DFT results

Q: What does r²SCAN give for Fe3 Li2 N3 (P1, triclinic)?
A: The computed band gap is 0.16 eV.

Task: estimate the HSE result for Cr1 Na1 Te2 (Fd-3m, cubic).
Answer: computed minimum direct band gap 1.18 eV

Q: What does r²SCAN+rVV10 give for Nb2 Te5 (C2/m, monoclinic)?
A: The enthalpy of formation is -0.47 eV atom⁻¹.

Task: estimate the r²SCAN+U result for the F5 Fe1 Mn1 (11-2) surface (C2/c, monoclinic).
Answer: surface energy σ 0.40 J/m2

Task: estimate the r²SCAN result for Dy1 Fe10 Mo2 (Immm, orthorhombic).
Answer: compression modulus 159 GPa

Q: What does r²SCAN give for the Pd1 Pt9 (121) surface (P4/m, tetragonal)?
A: The E_vac − EF is 5.66 eV.

Task: estimate the r²SCAN result for Ga1 Mo1 N5 Zr2 (Pm, monoclinic).
Answer: computed band gap 0.00 eV

Task: estimate the r²SCAN+rVV10 result for InAlSnO5 (P2/m).
Answer: enthalpy of formation -2.33 eV atom⁻¹

Task: estimate the HSE result for Ca2Tc3O8 (C2/m).
Answer: site magnetic moment (max.) 1.75 Bohr magnetons, magnetic polarization J 0.00 T and energy of the lowest non-ferromagnetic order relative to the ferromagnetic state -68 meV per magnetic atom

Q: What does r²SCAN give for Fe1 Ga2 Sn1 (P-4, tetragonal)?
A: The enthalpy of formation is -0.01 eV atom⁻¹.

Q: What does HSE06, on r²SCAN's cells give for As1 Cu3 O4 (I-42m, tetragonal)?
A: The pressure derivative of the HSE06 energy gap is -1.7 meV per GPa and the derivative of the HSE06 energy gap with respect to ln V is 0.20 eV.

Task: estimate the r²SCAN result for Ge3 Pt1 (R-3m, rhombohedral).
Answer: volume 20.3 A^3/atom

Task: estimate the r²SCAN+rVV10 result for Au5 Be1 Sb3 V1 (Fmmm, orthorhombic).
Answer: magnetization M 0.00 Bohr magnetons per atom

Task: estimate the r²SCAN result for Ir2 O6 Pt1 (Pmn2_1, orthorhombic) (remark: the magnetic order is undecided).
Answer: site magnetic moment (max.) 0.19 Bohr magnetons, magnetic polarization J 0.01 T, magnitude of the spin polarization at the Fermi level 0.00 % and energy of the lowest non-ferromagnetic order relative to the ferromagnetic state -3 meV per magnetic atom

Q: What does r²SCAN give for In3B4 (C2/m)?
A: The volume is 16.4 A^3/atom.

Q: What does r²SCAN give for Cr1 Mo2 V1 (Cmme, orthorhombic)?
A: The enthalpy of formation is -0.07 eV atom⁻¹.

Task: estimate the r²SCAN result for Mg4GeSiO8 (F-43m).
Answer: computed band gap 4.82 eV

Task: estimate the r²SCAN result for F4 Fe1 (P2_12_12, orthorhombic).
Answer: site magnetic moment (max.) 2.99 Bohr magnetons, magnetic polarization J 0.00 T and energy of the lowest non-ferromagnetic order relative to the ferromagnetic state -12 meV per magnetic atom

Task: estimate the r²SCAN+U result for Fe2 O5 Sr1 (C2/m, monoclinic).
Answer: enthalpy of formation -1.88 eV atom⁻¹

Task: estimate the r²SCAN result for Cu2 Mn1 (P4/nmm, tetragonal).
Answer: density 8.07 g cm⁻³, formation energy with respect to competing phases 51 meV/atom, cohesive energy of the solid 3.68 eV atom⁻¹ and total DOS at the Fermi energy 0.34 per eV per atom

Q: What does r²SCAN give for CaLa2ZrSe6 (C2/m)?
A: The enthalpy of formation is -2.06 eV atom⁻¹.

Q: What does HSE give for α-B6O?
A: The computed minimum direct band gap is 2.82 eV.

Q: What does r²SCAN+U give for As1 Ca1 Fe1 O5 (P2_12_12_1, orthorhombic)?
A: The site magnetic moment (max.) is 3.83 Bohr magnetons, the magnetic polarization J is 0.00 T and the energy of the lowest non-ferromagnetic order relative to the ferromagnetic state is -82 meV per magnetic atom.

Task: estimate the r²SCAN result for Ga3 Ge2 (I4/mmm, tetragonal).
Answer: volume 20.6 A^3/atom

Task: estimate the r²SCAN+U result for Co1 O3 Ti1 (R3c, rhombohedral).
Answer: compression modulus 194 GPa

Task: estimate the r²SCAN+rVV10 result for Bi2 Hf2 Si3 (Pmmn, orthorhombic) (spin-unpolarized).
Answer: volume 21.7 A^3/atom

Q: What does r²SCAN with spin-orbit coupling in second variation give for CaCu5-type YCo5?
A: The orbital magnetic moment of the most magnetic atom (r2SCAN) is 0.104 Bohr magnetons.

Q: What does r²SCAN+rVV10 give for Co3 Ni1 S4 (C2/m, monoclinic)?
A: The density is 5.47 g cm⁻³, the formation energy with respect to competing phases is 12 meV/atom, the cohesive energy of the solid is 4.51 eV atom⁻¹ and the total DOS at the Fermi energy is 0.39 per eV per atom.

Q: What does r²SCAN give for NaAg2Fe5S9 (P21)?
A: The modulus of elasticity in shear is 14 GPa and the E is 36 GPa.

Task: estimate the r²SCAN+U result for Au1 Cr1 Cu1 O5 (Cmc2_1, orthorhombic).
Answer: enthalpy of formation -0.93 eV atom⁻¹

Q: What does r²SCAN give for SiP2O7 (P-1)?
A: The modulus of elasticity in shear is 79 GPa and the E is 195 GPa.

Q: What does r²SCAN give for RbFe4Sb12 (Im-3)?
A: The modulus of elasticity in shear is 55 GPa and the E is 128 GPa.